First-principles data

Formula & System & Functional & Remark & Change in adsorption energy from the clean surface (positive if weaker) [eV] \\
\hline
CH$_{3}$CH(CH$_{3}$)OH adsorbed on Mo(110) with a precoverage of 2.9 (CH$_{3}$)$_{3}$CN nm⁻² & periodic surface cell of 1.75 square nanometres & rev-vdW-DF2 & this method missed its lab check on clean surfaces; the clean surface's cell may differ in width & 0.57 \\
AlH$_{3}$(N(CH$_{3}$)$_{3}$) adsorbed on CoAl(110) terminated by both Al and Co, precovered with 6.6 CO per square nanometre & periodic surface cell of 0.91 square nanometres & RPBE//rev-vdW-DF2 & the same calculation in rev-vdW-DF2 missed its lab check on clean surfaces; it may split as it lands & 1.06 \\
SiH$_{3}$SiH$_{2}$(ads) on NbSi$_{2}$(10-12) with Si termination and a precoverage of 13.7 Si/nm² & periodic surface cell of 1.53 square nanometres & RPBE//rev-vdW-DF2 & the same calculation in rev-vdW-DF2 missed its lab check on clean surfaces; an adsorbed state may be short-lived; the layer has a lower arrangement that the search missed; the clean surface was searched harder than the layer & 0.29 \\
atomic I adsorbed on Ru(0001) precovered with 1.3 dmpd per nm² & 1.59 nm² cell, dmpd: 2,4-dimethylpentadienyl & r2SCAN+rVV10//rev-vdW-DF2 & the same calculation in rev-vdW-DF2 missed its lab check on clean surfaces; the clean surface's cell may differ in width & 0.09 \\
CH$_{3}$CH$_{2}$OH on acac-precovered Rh(111) (1.9 acac/nm²) & 1.57 nm² cell, acac: acetylacetonate & RPBE//rev-vdW-DF2 & the same calculation in rev-vdW-DF2 missed its lab check on clean surfaces; the clean surface's cell may differ in width & 0.10 \\
Al(CH$_{3}$)$_{2}$Cl adsorbed on the Al-terminated (100) face of RuAl after preadsorption of 6.5 CH$_{3}$ species per nm² & periodic surface cell of 1.07 square nanometres & rev-vdW-DF2 & this method missed its lab check on clean surfaces; an adsorbed state may be short-lived; it binds differently on the clean surface & 1.29 \\
Co(iPr-amd)2 adsorbed on Si-terminated CoSi2(111) precovered with 4.0 CH3 per nm² & 1.49 nm² cell, iPr-amd: N,N'-diisopropylacetamidinate & RPBE//rev-vdW-DF2 & the same calculation in rev-vdW-DF2 missed its lab check on clean surfaces; may be bound too weakly, as this method favours another spin; it binds differently on the clean surface & -0.27 \\
Ti(N(CH3)2)2Cl2 adsorbed on Si-terminated C54-TiSi2(111) precovered with 5.1 I per nm² & 1.36 nm² cell & rev-vdW-DF2 & this method missed its lab check on clean surfaces; it binds differently on the clean surface & 1.11 \\
IrCl₃ adsorbed on the Ir(111) surface precovered with 9.7 × 10^14 O atoms/cm² & slab area 1.03 × 10⁻¹⁴ cm² per cell & r2SCAN+rVV10//rev-vdW-DF2 & the same calculation in rev-vdW-DF2 missed its lab check on clean surfaces; the layer rearranges into a higher form than its reference, and a lower one may exist; it may split as it lands; the search may have missed a lower arrangement of the layer & 1.89 \\
Al(C2H5)3 adsorbed on Al/Sc-terminated Al3Sc(111) precovered with 5.2 C2H5 per nm² & 1.16 nm² cell & RPBE//rev-vdW-DF2 & the same calculation in rev-vdW-DF2 missed its lab check on clean surfaces; it binds differently on the clean surface & 0.40 \\
SiH$_{2}$CH$_{3}$ adsorbed on the silicon-terminated (112) face of tetragonal WSi$_{2}$ already covered with 12.9 oxygen atoms per square nanometer & periodic surface cell of 1.24 square nanometres & r2SCAN+rVV10//rev-vdW-DF2 & the same calculation in rev-vdW-DF2 missed its lab check on clean surfaces; the surface itself rearranges; an adsorbed state may be short-lived; may include a further rebuilding of the surface & 0.71 \\
Ni(CO)$_{3}$ adsorbed on Si-terminated NiSi$_{2}$(111) precovered with 15.6 Ni per nm² & periodic surface cell of 1.15 square nanometres & optB88-vdW//rev-vdW-DF2 & the same calculation in rev-vdW-DF2 missed its lab check on clean surfaces; it binds differently on the clean surface & -1.83 \\
SiHI$_{2}$ on Co/Si-terminated CoSi(100) with preadsorbed acac (2.6 nm⁻²) & 1.56 nm² cell, acac: acetylacetonate & rev-vdW-DF2 & this method missed its lab check on clean surfaces; the clean surface's cell may differ in width & 1.42 \\
dmap adsorbed on Ni/Si-terminated NiSi(111) precovered with 13.0 Si per nm² & 1.54 nm² cell, dmap: 1-dimethylamino-2-propoxide & rev-vdW-DF2 & this method missed its lab check on clean surfaces; the search may have missed a lower arrangement of the layer; the clean surface's cell may differ in width & 0.42 \\
adsorbed RhCl(CO)$_{2}$ on RhAl(110) (mixed Al/Rh termination, CH$_{3}$CH(CH$_{2}$)CH$_{3}$ precoverage 3.0 nm⁻²) & periodic surface cell of 1.01 square nanometres & RPBE//rev-vdW-DF2 & the same calculation in rev-vdW-DF2 missed its lab check on clean surfaces; an adsorbed state may be short-lived; it may split as it lands & 1.03 \\
AlCl3 adsorbed on Al-terminated θ-CuAl2(001) precovered with 3.8 (Cp) per nm² & periodic surface cell of 1.83 square nanometres & optB88-vdW//rev-vdW-DF2 & the same calculation in rev-vdW-DF2 missed its lab check on clean surfaces; the surface itself rearranges; the search may have missed a lower arrangement of the layer; the clean surface's cell may differ in width; it binds differently on the clean surface & 0.52 \\